Within HSE06-D3//r2SCAN+rVV10, amorphous Al$_{2}$O$_{3}$ bearing 7.2 OH per nm², with adsorbed C$_{2}$H$_{4}$ (adsorbed without dissociation, 0.90/nm²) (remark: not checked against measurements; one small patch, and a learned potential made the glass; the surface is metastable, as it has a lower form) is found to have an adsorption energy (negative if bound) of -0.47 eV.
adsorbed SiBr$_{4}$ on a fluorinated monoclinic HfO$_{2}$ ($\bar{1}$11) surface carrying 18.3 F atoms per nm² (adsorbed without dissociation, 0.76/nm²) was studied in rev-vdW-DF2//r2SCAN+rVV10 (remark: not checked against measurements; the surface is metastable, as it has a lower form), where its adsorption energy (negative if bound) equals -0.39 eV.
Within rev-vdW-DF2, atomic F coadsorbed with 7.9 preadsorbed SiF per nm² on Ru(0001) (in-plane cell area 1.02 nm²) (remark: this method missed its lab check on clean surfaces; the layer has a lower arrangement that the search missed; the search may have missed a lower arrangement of the layer) is found to have an adsorption energy (negative if bound) of -4.08 eV and a change in adsorption energy from the clean surface (positive if weaker) of 0.20 eV.
H$_{2}$S adsorbed on amorphous SiO$_{2}$ with 2.1 OSiMe3 and 2.1 OH per nm² (adsorbed without dissociation, 0.69/nm²) was studied in CCSD(T)-corrected RPA+rSE//r2SCAN+rVV10 (remark: not checked against measurements; one small patch, and a learned potential made the glass; the surface is metastable, as it has a lower form), where its adsorption energy (negative if bound) equals -0.32 eV.
benzotriazole adsorbed on hydroxylated monoclinic ZrO2(-111), with 4.5 bridging OH per nm² (adsorbed without dissociation, 0.75/nm²) was studied in RPBE-D3//r2SCAN+rVV10 (remark: not checked against measurements; at best metastable, as a reacted form is lower in r2SCAN+rVV10; a bond of the surface opens), where its adsorption energy (negative if bound) equals -1.31 eV.
imidazole adsorbed on β-Si3N4(0001) with 6.0 F and 6.0 NH per nm² (adsorbed without dissociation, 0.67/nm²) was studied in ωB97M-V//r2SCAN+rVV10 (remark: not checked against measurements), where its adsorption energy (negative if bound) equals -0.61 eV.
SiMe3(NMe2) adsorbed on diamond(100)-(2×1), with one H on each dimer atom (coverage 0.99 per nm², intact) was studied in HSE06-D3//r2SCAN+rVV10 (remark: not checked against measurements), where its adsorption energy (negative if bound) equals -0.55 eV.
SiPh(OMe)3 adsorbed on Si(100)-(2×1), with one OH and one H on each dimer, and every OH on the same side of the row (coverage 0.42 per nm², intact) was studied in r2SCAN+rVV10 (remark: not checked against measurements), where its adsorption energy (negative if bound) equals -0.91 eV.
SiCl$_{3}$CH$_{3}$ on Si-terminated NiSi$_{2}$(111) was studied in optB88-vdW//rev-vdW-DF2 (remark: the same calculation in rev-vdW-DF2 missed its lab check), where its adsorption energy (negative if bound) equals -0.52 eV and its formation energy (against CH4(g), SiH4(g), HCl(g) and H2(g)) equals -2.98 eV.
Within r2SCAN+rVV10//rev-vdW-DF2, MoO$_{2}$F on Si-precovered Mo(110) (16.9 Si/nm²) (in-plane cell area 1.12 nm²) (remark: the same calculation in rev-vdW-DF2 missed its lab check on clean surfaces; the surface itself rearranges; the layer rearranges into a higher form than its reference, and a lower one may exist; an adsorbed state may be short-lived) is found to have an adsorption energy (negative if bound) of -3.43 eV and a change in adsorption energy from the clean surface (positive if weaker) of 2.27 eV.
Within vdW-DF2, BCl$_{3}$ adsorbed on the bare (100) facet of Cu (adsorbed without dissociation, 0.99/nm²) (remark: the same calculation in r2SCAN+rVV10 missed its lab check) is found to have an adsorption energy (negative if bound) of 0.07 eV.
Within r2SCAN+rVV10//rev-vdW-DF2, Ir(111) with adsorbed CHCF (remark: the same calculation in rev-vdW-DF2 missed its lab check) is found to have an adsorption energy (negative if bound) of -4.12 eV and a formation energy (against CH4(g), HF(g) and H2(g)) of 2.30 eV.
Within RPBE//rev-vdW-DF2, SiF$_{3}$I on the mixed nickel/silicon-terminated NiSi (111) surface (remark: the same calculation in rev-vdW-DF2 missed its lab check) is found to have an adsorption energy (negative if bound) of 0.17 eV and a formation energy (against HF(g), SiH4(g), HI(g) and H2(g)) of -3.81 eV.
Within vdW-DF2, acetic acid adsorbed on bare CoSi2(111), ending in a Si-Co-Si trilayer (adsorbed without dissociation, 0.91/nm²) (remark: not checked against measurements; at best metastable, as a reacted form is lower in r2SCAN+rVV10) is found to have an adsorption energy (negative if bound) of -0.34 eV.
Mo/N-terminated β-Mo$_{2}$N(001) with adsorbed HBr was studied in r2SCAN+rVV10//rev-vdW-DF2 (remark: the same calculation in rev-vdW-DF2 missed its lab check; some starts fell apart, so it may be short-lived), where its adsorption energy (negative if bound) equals -0.62 eV.
Within RPA@PBEsol//r2SCAN+rVV10, HfCl4 adsorbed on fluorinated bixbyite In2O3(111), with 3.4 bridging F per nm² (coverage 0.56 per nm², intact) (remark: not checked against measurements; a bond of the surface opens) is found to have an adsorption energy (negative if bound) of -2.49 eV.
Within ωB97M-V//r2SCAN+rVV10, W(NtBu)2(NMe2)2 adsorbed on bare anatase TiO2(101) (adsorbed without dissociation, 0.52/nm²) (remark: not checked against measurements) is found to have an adsorption energy (negative if bound) of -2.29 eV.
Within RPA@PBEsol//r2SCAN+rVV10, AlMe2Cl adsorbed on bare In0.5Ga0.5As(110) (coverage 0.69 per nm², intact) (remark: not checked against measurements; the alloy is an ordered stand-in; counts from the monomer, though the vapour can be largely dimers) is found to have an adsorption energy (negative if bound) of -1.43 eV.
SiH$_{2}$Cl$_{2}$ on the bare AlN(10$\bar{1}$0) surface (adsorbed without dissociation, 1.08/nm²) was studied in r2SCAN+rVV10 (remark: not checked against measurements; at best metastable, as a reacted form is lower in r2SCAN+rVV10), where its adsorption energy (negative if bound) equals -0.90 eV.
dicobalt hexacarbonyl tert-butylacetylene adsorbed on a free monolayer of h-BN (adsorbed without dissociation, 0.74/nm²) was studied in ωB97M-V//r2SCAN+rVV10 (remark: not checked against measurements), where its adsorption energy (negative if bound) equals -0.84 eV.
Within rev-vdW-DF2, W(CO)6 adsorbed on bare C54-TiSi2(001) (coverage 0.64 per nm², intact) (remark: not checked against measurements; the thin slab distorts; the surface is metastable, as it has a lower form; at best metastable, as a reacted form is lower in r2SCAN+rVV10) is found to have an adsorption energy (negative if bound) of -2.86 eV.
Within rev-vdW-DF2, Al(CH$_{3}$)ClI on Al-terminated Al$_{3}$Ta(110) (remark: this method missed its lab check) is found to have an adsorption energy (negative if bound) of -2.10 eV and a formation energy (against Al(s), CH4(g), HCl(g), HI(g) and H2(g)) of -3.51 eV.
Within RPBE-D3//r2SCAN+rVV10, the CO adsorption complex on Si$_{0.5}$Ge$_{0.5}$(100)-(2x1) at an hydrogen coverage of one atom per dimer atom (adsorbed without dissociation, 0.82/nm²) (remark: not checked against measurements; one random arrangement of the alloy; at best metastable, as a reacted form is lower in r2SCAN+rVV10) is found to have an adsorption energy (negative if bound) of -0.14 eV.
Within r2SCAN+rVV10//rev-vdW-DF2, W(110) with adsorbed N(CH$_{3}$)$_{3}$ (remark: the same calculation in rev-vdW-DF2 missed its lab check) is found to have an adsorption energy (negative if bound) of -1.43 eV and a formation energy (against CH4(g), NH3(g) and H2(g)) of 1.53 eV.